{"formula": "bare monoclinic ZrO2(-111)", "case": "In atom (bonded to 3 C, and to O of the surface) of intact adsorbed InMe3, coverage 0.75 per nm²", "xc": "HSE06 ΔSCF on r2SCAN+rVV10 geometries", "remark": "its lab check passed, but had no case like this; its calibration, in a metal, may not carry over", "In 3d5/2 binding energy (referenced to the vacuum level of the adsorbate-free surface, calibrated to one measured line) [eV]": 448.81}
{"formula": "OH-terminated m-HfO2(-111) (terminal OH: 2.3 nm⁻², bridging OH: 2.3 nm⁻²)", "case": "In atom (in C2H6In; bonded to 2 C, and to 2 O of the surface) of the adsorbed product of the step O-H* + InMe3 → O-InMe2* + CH4, coverage 0.76 per nm²", "xc": "PBEsol ΔSCF on r2SCAN+rVV10 geometries", "remark": "its lab check passed, but had no case like this; its calibration, in a metal, may not carry over; the product may have lower forms", "In 3d5/2 binding energy (referenced to the vacuum level of the adsorbate-free surface, calibrated to one measured line) [eV]": 449.53}
{"formula": "clean (111) surface of copper", "case": "In atom (bonded to 3 Cu of the surface) of reacted InI3 (split into In (on Cu) and 3 × I (on Cu)), coverage 1.14 per nm²", "xc": "r2SCAN ΔSCF on r2SCAN+rVV10 geometries", "remark": "its lab check passed, but had no case like this; its calibration, in a metal, may not carry over; other products may be lower", "In 3d5/2 binding energy (referenced to the Fermi level, calibrated to one measured line) [eV]": 444.12}
{"formula": "hydroxylated bixbyite In2O3(111) surface with 3.4 bridging OH groups per nm²", "case": "surface In atom (bonded to 5 O, and to O of the adsorbate; 1.4 Å below the adsorbate-free surface's top heavy atom) beside reacted acetylacetone (enol) (split into C5H7O2 (on In) and H (on O)), coverage 0.56 per nm²", "xc": "PBEsol ΔSCF on r2SCAN+rVV10 geometries", "remark": "its calibration, in a metal, may not carry over; other products may be lower", "In 3d5/2 binding energy (referenced to the vacuum level of the adsorbate-free surface, calibrated to one measured line) [eV]": 448.31}
{"formula": "pristine In0.5Ga0.5As (110) facet", "case": "surface In atom (bonded to 3 As, and to Br of the adsorbate; 0.3 Å below the adsorbate-free surface's top heavy atom) beside reacted HBr (split into Br (on In) and H (on As)), coverage 0.69 per nm²", "xc": "r2SCAN ΔSCF on r2SCAN+rVV10 geometries", "remark": "its lab check passed, but had no case like this; the alloy is an ordered stand-in; its calibration, in a metal, may not carry over; other products may be lower", "In 3d5/2 binding energy (referenced to the vacuum level of the adsorbate-free surface, calibrated to one measured line) [eV]": 448.83}
{"formula": "hydroxylated rutile SnO2(110) with surface densities of 4.7 terminal and 4.7 bridging OH per nm²", "case": "In atom (in C2H6In; bonded to 2 C, and to 2 O of the surface) of the adsorbed product of the step O-H* + InMe3 → O-InMe2* + CH4, coverage 0.78 per nm²", "xc": "r2SCAN ΔSCF on r2SCAN+rVV10 geometries", "remark": "its lab check passed, but had no case like this; its calibration, in a metal, may not carry over; the product may have lower forms", "In 3d5/2 binding energy (referenced to the vacuum level of the adsorbate-free surface, calibrated to one measured line) [eV]": 449.87}